Task: estimate the r2SCAN on HSE06 geometries result for Sc on Al's site next to Y on Al's site in wurtzite AlN (P63mc) (charge -1, spin 1/2, about C1 symmetry, nucleus: Sc with 4 N at 2.04 to 2.11 Å, part of the defect and with the most spin) (remark: transition-metal guests' couplings missed their lab check; the orbital term is left out, and may be large).
Answer: isotropic component of the ⁴⁵Sc hyperfine interaction 84.4 MHz and anisotropic hyperfine constant b of ⁴⁵Sc (A∥ = a + 2b) 33.4 MHz

Task: estimate the DD-PBE0 on HSE06 geometries result for substitutional Sc on the Hf site next to substitutional Ta on the Hf site in ordered Hf0.5Zr0.5O2 (Pc) (polar orthorhombic phase, Hf and Zr in alternate (001) planes, charge +1, spin 1/2, about C1 symmetry, nucleus: Sc with 7 O at 2.11 to 2.42 Å, part of the defect, 2.16 Å from the atom with the most spin) (remark: transition-metal guests' couplings missed their lab check).
Answer: isotropic component of the ⁴⁵Sc hyperfine interaction -14.1 MHz and anisotropic hyperfine constant b of ⁴⁵Sc (A∥ = a + 2b) -0.33 MHz

Q: What does DD-PBE0 on HSE06 geometries give for substitutional Sc on the La site in hexagonal lanthanum oxide (P-3m1) (charge -1, spin 1/2, about Cs symmetry, nucleus: Sc with 4 O at 2.00 to 2.02 Å, part of the defect, 3.52 Å from the atom with the most spin) (remark: transition-metal guests' couplings missed their lab check; the cell is far too small for this state)?
A: The isotropic component of the ⁴⁵Sc hyperfine interaction is 11.8 MHz and the anisotropic hyperfine constant b of ⁴⁵Sc (A∥ = a + 2b) is -0.52 MHz.

Task: estimate the HSE result for substitutional Sc on the Hf site next to a Li interstitial in baddeleyite-type hafnium oxide (charge +1, spin 1/2, about C1 symmetry, nucleus: Sc with 7 O at 2.04 to 2.27 Å and 1 Li at 2.43 Å, part of the defect, 2.19 Å from the atom with the most spin) (remark: transition-metal guests' couplings missed their lab check).
Answer: isotropic component of the ⁴⁵Sc hyperfine interaction -9.76 MHz and anisotropic hyperfine constant b of ⁴⁵Sc (A∥ = a + 2b) 0.53 MHz

Q: What does r2SCAN on HSE06 geometries give for substitutional Sc on the Mg site in magnesium oxide (Fm-3m) (charge 0, spin 1/2, about D4h symmetry, nucleus: Sc with 6 O at 2.14 to 2.21 Å, part of the defect and with the most spin) (remark: transition-metal guests' couplings missed their lab check; a mean over unlike nuclei or directions; another electronic state than HSE06's; not a gapped ground state in this method; the orbital term is left out, and may be large)?
A: The isotropic component of the ⁴⁵Sc hyperfine interaction is -61.4 MHz and the anisotropic hyperfine constant b of ⁴⁵Sc (A∥ = a + 2b) is 16.2 MHz.

Q: What does PBEsol on HSE06 geometries give for substitutional Nb on the Zr site next to substitutional Sc on the Zr site in monoclinic zirconia (P2_1/c) (charge -1, spin 1/2, about C1 symmetry, nucleus: Sc with 7 O at 2.07 to 2.32 Å, part of the defect, 3.87 Å from the atom with the most spin) (remark: transition-metal guests' couplings missed their lab check)?
A: The isotropic component of the ⁴⁵Sc hyperfine interaction is 4.01 MHz and the anisotropic hyperfine constant b of ⁴⁵Sc (A∥ = a + 2b) is 0.83 MHz.